freestanding Hf0.5Zr0.5O2 membrane with (-111) faces and 6 cation layers, derived from the monoclinic P21/c polymorph, Hf and Zr on alternating planes, bare faces, 2 Ga_Hf + 1 V_O in each 44 Å² cell, dopants at the film centre
functional: r²SCAN on r²SCAN+rVV10 geometries
remark: not checked against measurements
E_sol per Ga (β-Ga2O3 → monoclinic HfO2): 1.265 eV per Ga
absolute difference in vacuum-level step between the doped and undoped films: 0.13 eV

(0001)-cut slab of B4 (wurtzite, P63mc) ZnO with 7 cationic layers and vacuum on both sides, 2×2 cell, with 2 × (OH⁻ added on the positive face and H⁺ added on the negative face), doped with 1 Ga for Zn and 1 N for O per 36 Å² cell, dopants in the middle layers
functional: LDA on r²SCAN+rVV10 geometries
remark: not checked against measurements
solution energy (taking up β-Ga2O3 and NH3 and giving off wurtzite ZnO and H2O): 1.375 eV per Ga